Compound	Symmetry	Functional	Remark	E − E(P-3m1 order, 29% unlike pairs) [meV per atom]
Ge2As2Te5	P3m1	revTPSS	doubtful: it includes the strain energy of another functional's geometry	11.91